{"compound": "B on Si's site with added H near the interface of pseudomorphic Si0.75Ge0.25 on Si(001)", "system": "Si0.75Ge0.25 side of interface 1, d = 3.4 Å", "method": "TASK", "remark": "one site in one model; one charge is only metastable; the passivant doesn't stay bonded at the defect; its rebonding leaves an atom further out short of a bond; the same calculation in HSE06 missed its lab check", "(0/-1) charge transition level above the VBM of Si0.75Ge0.25 [eV]": 1.57}
{"compound": "interstitial H near the SiO2/Si0.75Ge0.25(110) interface, with the Si0.75Ge0.25 strained to Si", "system": "site in a-SiO2 at 0.4 Å from interface no. 1, coordinated by 1 Si in the +1 state and by 1 Si in the -1 state", "method": "HSE", "remark": "one site in one model; a metastable level; its rebonding leaves an atom further out short of a bond; this method missed its lab check", "(0/-1) charge transition level above the VBM of Si0.75Ge0.25 [eV]": 0.00, "energy from the 0/-1 defect transition level up to the Si0.75Ge0.25 CBM [eV]": 0.90, "trap energy ET − EV for the 0/-1 transition, with respect to the a-SiO2 valence band [eV]": 3.81, "trap level (0/-1) below EC of a-SiO2 [eV]": 3.66}